First-principles data

Q: What does r2SCAN give for La3Sn7 [Cmmm, no. 65]?
A: The La 5d projected DOS at the Fermi level (states/eV per La atom) is 0.40, the La 4f projected DOS at the Fermi level (states/eV per La atom) is 0.11, the Sn 5s projected DOS at the Fermi level (states/eV per Sn atom) is 0.049 and the Sn 5p projected DOS at the Fermi level (states/eV per Sn atom) is 0.35.

Task: estimate the r2SCAN result for LaCeGe4 [I-4m2, no. 119].
Answer: La 5d projected DOS at the Fermi level (states/eV per La atom) 0.39, La 4f projected DOS at the Fermi level (states/eV per La atom) 0.11, Ce 5d projected DOS at the Fermi level (states/eV per Ce atom) 0.42, Ce 4f projected DOS at the Fermi level (states/eV per Ce atom) 0.65, Ge 4s projected DOS at the Fermi level (states/eV per Ge atom) 0.053 and Ge 4p projected DOS at the Fermi level (states/eV per Ge atom) 0.20

Task: estimate the r2SCAN result for Heusler Ni2MnGe [Fm-3m, no. 225].
Answer: Ni 3d projected DOS at the Fermi level (states/eV per Ni atom) 0.59, Mn 3d projected DOS at the Fermi level (states/eV per Mn atom) 0.30, Ge 4s projected DOS at the Fermi level (states/eV per Ge atom) 0.056 and Ge 4p projected DOS at the Fermi level (states/eV per Ge atom) 0.37

Task: estimate the r2SCAN result for NdMn2Ge2 [I4/mmm, no. 139].
Answer: Nd 5d projected DOS at the Fermi level (states/eV per Nd atom) 0.68, Mn 3d projected DOS at the Fermi level (states/eV per Mn atom) 0.49, Ge 4s projected DOS at the Fermi level (states/eV per Ge atom) 0.028 and Ge 4p projected DOS at the Fermi level (states/eV per Ge atom) 0.18

Task: estimate the r2SCAN result for Sr2Pt4GeAs3 [P-4m2, no. 115].
Answer: Sr 4d projected DOS at the Fermi level (states/eV per Sr atom) 0.39, Pt 5d projected DOS at the Fermi level (states/eV per Pt atom) 0.46, Ge 4s projected DOS at the Fermi level (states/eV per Ge atom) 0.14, Ge 4p projected DOS at the Fermi level (states/eV per Ge atom) 0.35, As 4s projected DOS at the Fermi level (states/eV per As atom) 0.076 and As 4p projected DOS at the Fermi level (states/eV per As atom) 0.52

Q: What does r²SCAN+rVV10 give for BaSrAu2Bi2 [P-3m1, no. 164]?
A: The Ba 5d projected DOS at the Fermi level (states/eV per Ba atom) is 0.025, the Sr 4d projected DOS at the Fermi level (states/eV per Sr atom) is 0.020, the Au 5d projected DOS at the Fermi level (states/eV per Au atom) is 0.012, the Bi 6s projected DOS at the Fermi level (states/eV per Bi atom) is 0.005 and the Bi 6p projected DOS at the Fermi level (states/eV per Bi atom) is 0.050.

Q: What does r2SCAN give for Y6IrCu5 [Cmmm, no. 65]?
A: The Y 4d projected DOS at the Fermi level (states/eV per Y atom) is 0.77, the Ir 5d projected DOS at the Fermi level (states/eV per Ir atom) is 0.29 and the Cu 3d projected DOS at the Fermi level (states/eV per Cu atom) is 0.12.

Task: estimate the r2SCAN result for Pt4Sb3As [P-6m2, no. 187].
Answer: Pt 5d projected DOS at the Fermi level (states/eV per Pt atom) 0.37, Sb 5s projected DOS at the Fermi level (states/eV per Sb atom) 0.081, Sb 5p projected DOS at the Fermi level (states/eV per Sb atom) 0.40, As 4s projected DOS at the Fermi level (states/eV per As atom) 0.090 and As 4p projected DOS at the Fermi level (states/eV per As atom) 0.48

Task: estimate the r²SCAN+rVV10 result for SnSb3Se6 [P2_1/m, no. 11].
Answer: Sn 5s projected DOS at the Fermi level (states/eV per Sn atom) 0.27, Sn 5p projected DOS at the Fermi level (states/eV per Sn atom) 0.11, Sb 5s projected DOS at the Fermi level (states/eV per Sb atom) 0.13, Sb 5p projected DOS at the Fermi level (states/eV per Sb atom) 0.042 and Se 4p projected DOS at the Fermi level (states/eV per Se atom) 0.36

Q: What does r2SCAN give for Ag4CuTe3Se8 [C2/m]?
A: The Ag 4d projected DOS at the Fermi level (states/eV per Ag atom) is 0.084, the Cu 3d projected DOS at the Fermi level (states/eV per Cu atom) is 0.67, the Te 5s projected DOS at the Fermi level (states/eV per Te atom) is 0.016, the Te 5p projected DOS at the Fermi level (states/eV per Te atom) is 0.75 and the Se 4p projected DOS at the Fermi level (states/eV per Se atom) is 0.48.

Q: What does r2SCAN give for Pd3Ag2Au3 [Immm]?
A: The Pd 4d projected DOS at the Fermi level (states/eV per Pd atom) is 0.24, the Ag 4d projected DOS at the Fermi level (states/eV per Ag atom) is 0.031 and the Au 5d projected DOS at the Fermi level (states/eV per Au atom) is 0.074.

Task: estimate the r2SCAN result for Fe2MnSb [Fm-3m, no. 225].
Answer: Fe 3d projected DOS at the Fermi level (states/eV per Fe atom) 0.96, Mn 3d projected DOS at the Fermi level (states/eV per Mn atom) 0.33, Sb 5s projected DOS at the Fermi level (states/eV per Sb atom) 0.011 and Sb 5p projected DOS at the Fermi level (states/eV per Sb atom) 0.14

Task: estimate the r²SCAN+rVV10 result for CeTe2 [P4/nmm].
Answer: Ce 5d projected DOS at the Fermi level (states/eV per Ce atom) 0.069, Ce 4f projected DOS at the Fermi level (states/eV per Ce atom) 0.22, Te 5s projected DOS at the Fermi level (states/eV per Te atom) 0.008 and Te 5p projected DOS at the Fermi level (states/eV per Te atom) 0.16

Task: estimate the r2SCAN result for Ba2SrZn3 [P4/mmm, no. 123].
Answer: Ba 5d projected DOS at the Fermi level (states/eV per Ba atom) 0.90, Sr 4d projected DOS at the Fermi level (states/eV per Sr atom) 0.77 and Zn 3d projected DOS at the Fermi level (states/eV per Zn atom) 0.005

Task: estimate the r²SCAN+rVV10 result for TiSnS4 [P2/m, no. 10].
Answer: Ti 3d projected DOS at the Fermi level (states/eV per Ti atom) 0.028, Sn 5s projected DOS at the Fermi level (states/eV per Sn atom) 0.016, Sn 5p projected DOS at the Fermi level (states/eV per Sn atom) 0.001 and S 3p projected DOS at the Fermi level (states/eV per S atom) 0.076

Task: estimate the r2SCAN result for Ba2CuAu3Ge4 [P-4m2, no. 115].
Answer: Ba 5d projected DOS at the Fermi level (states/eV per Ba atom) 0.39, Cu 3d projected DOS at the Fermi level (states/eV per Cu atom) 0.16, Au 5d projected DOS at the Fermi level (states/eV per Au atom) 0.12, Ge 4s projected DOS at the Fermi level (states/eV per Ge atom) 0.054 and Ge 4p projected DOS at the Fermi level (states/eV per Ge atom) 0.53

Q: What does r2SCAN give for SrCaAgZn [F-43m]?
A: The Sr 4d projected DOS at the Fermi level (states/eV per Sr atom) is 1.04, the Ca 3d projected DOS at the Fermi level (states/eV per Ca atom) is 0.73, the Ag 4d projected DOS at the Fermi level (states/eV per Ag atom) is 0.044 and the Zn 3d projected DOS at the Fermi level (states/eV per Zn atom) is 0.006.

Task: estimate the r2SCAN result for La2PtZn4Ga3 [P-4m2].
Answer: La 5d projected DOS at the Fermi level (states/eV per La atom) 1.06, La 4f projected DOS at the Fermi level (states/eV per La atom) 0.099, Pt 5d projected DOS at the Fermi level (states/eV per Pt atom) 0.30, Zn 3d projected DOS at the Fermi level (states/eV per Zn atom) 0.016, Ga 4s projected DOS at the Fermi level (states/eV per Ga atom) 0.034 and Ga 4p projected DOS at the Fermi level (states/eV per Ga atom) 0.46

Task: estimate the r2SCAN result for Zr2In9 [P-3m1, no. 164].
Answer: Zr 4d projected DOS at the Fermi level (states/eV per Zr atom) 0.84, In 5s projected DOS at the Fermi level (states/eV per In atom) 0.13 and In 5p projected DOS at the Fermi level (states/eV per In atom) 0.25

Task: estimate the r2SCAN result for Nb12ZnAl3 [Pmmm, no. 47].
Answer: Nb 4d projected DOS at the Fermi level (states/eV per Nb atom) 1.42, Zn 3d projected DOS at the Fermi level (states/eV per Zn atom) 0.045 and Al 3p projected DOS at the Fermi level (states/eV per Al atom) 0.37

Q: What does r2SCAN give for Cu3V4Se8 [Cm]?
A: The Cu 3d projected DOS at the Fermi level (states/eV per Cu atom) is 0.099, the V 3d projected DOS at the Fermi level (states/eV per V atom) is 0.46 and the Se 4p projected DOS at the Fermi level (states/eV per Se atom) is 0.10.

Task: estimate the r2SCAN result for Mg2InSi [P2_1/m, no. 11].
Answer: In 5s projected DOS at the Fermi level (states/eV per In atom) 0.093, In 5p projected DOS at the Fermi level (states/eV per In atom) 0.38 and Si 3p projected DOS at the Fermi level (states/eV per Si atom) 0.25

Q: What does r²SCAN+rVV10 give for Cu2HgGeTeSe3 [Cm, no. 8]?
A: The Se 4p projected DOS at the Fermi level (states/eV per Se atom) is 0.011.

Q: What does r2SCAN give for Ca2GeSi2 [C2/m]?
A: The Ca 3d projected DOS at the Fermi level (states/eV per Ca atom) is 0.18, the Ge 4s projected DOS at the Fermi level (states/eV per Ge atom) is 0.050, the Ge 4p projected DOS at the Fermi level (states/eV per Ge atom) is 0.21 and the Si 3p projected DOS at the Fermi level (states/eV per Si atom) is 0.25.

Task: estimate the r2SCAN result for Pd8InBi2 [Immm, no. 71].
Answer: Pd 4d projected DOS at the Fermi level (states/eV per Pd atom) 0.23, In 5s projected DOS at the Fermi level (states/eV per In atom) 0.074, In 5p projected DOS at the Fermi level (states/eV per In atom) 0.28, Bi 6s projected DOS at the Fermi level (states/eV per Bi atom) 0.066 and Bi 6p projected DOS at the Fermi level (states/eV per Bi atom) 0.41

Q: What does r2SCAN give for Ca2Rh4Ga3Ge [P-4m2, no. 115]?
A: The Ca 3d projected DOS at the Fermi level (states/eV per Ca atom) is 0.21, the Rh 4d projected DOS at the Fermi level (states/eV per Rh atom) is 0.37, the Ga 4s projected DOS at the Fermi level (states/eV per Ga atom) is 0.055, the Ga 4p projected DOS at the Fermi level (states/eV per Ga atom) is 0.32, the Ge 4s projected DOS at the Fermi level (states/eV per Ge atom) is 0.053 and the Ge 4p projected DOS at the Fermi level (states/eV per Ge atom) is 0.43.

Q: What does r2SCAN give for CaPtSn [P-62m]?
A: The Ca 3d projected DOS at the Fermi level (states/eV per Ca atom) is 0.30, the Pt 5d projected DOS at the Fermi level (states/eV per Pt atom) is 0.18, the Sn 5s projected DOS at the Fermi level (states/eV per Sn atom) is 0.021 and the Sn 5p projected DOS at the Fermi level (states/eV per Sn atom) is 0.49.

Task: estimate the r2SCAN result for Y2Rh3Ga5 [Ibam, no. 72].
Answer: Y 4d projected DOS at the Fermi level (states/eV per Y atom) 0.51, Rh 4d projected DOS at the Fermi level (states/eV per Rh atom) 0.31, Ga 4s projected DOS at the Fermi level (states/eV per Ga atom) 0.028 and Ga 4p projected DOS at the Fermi level (states/eV per Ga atom) 0.28

Task: estimate the r2SCAN result for Y4Au3In [P4/mmm].
Answer: Y 4d projected DOS at the Fermi level (states/eV per Y atom) 0.67, Au 5d projected DOS at the Fermi level (states/eV per Au atom) 0.089, In 5s projected DOS at the Fermi level (states/eV per In atom) 0.028 and In 5p projected DOS at the Fermi level (states/eV per In atom) 0.59

Task: estimate the r2SCAN result for Au14SnAs [Amm2, no. 38].
Answer: Au 5d projected DOS at the Fermi level (states/eV per Au atom) 0.078, Sn 5s projected DOS at the Fermi level (states/eV per Sn atom) 0.14, Sn 5p projected DOS at the Fermi level (states/eV per Sn atom) 0.33, As 4s projected DOS at the Fermi level (states/eV per As atom) 0.021 and As 4p projected DOS at the Fermi level (states/eV per As atom) 0.48

Q: What does r2SCAN give for Ca3LaRh2 [C2/m]?
A: The Ca 3d projected DOS at the Fermi level (states/eV per Ca atom) is 0.38, the La 5d projected DOS at the Fermi level (states/eV per La atom) is 0.60, the La 4f projected DOS at the Fermi level (states/eV per La atom) is 0.055 and the Rh 4d projected DOS at the Fermi level (states/eV per Rh atom) is 0.26.

Q: What does r2SCAN give for Y3Sc3Ni [C2/m]?
A: The Y 4d projected DOS at the Fermi level (states/eV per Y atom) is 0.92, the Sc 3d projected DOS at the Fermi level (states/eV per Sc atom) is 0.97 and the Ni 3d projected DOS at the Fermi level (states/eV per Ni atom) is 0.44.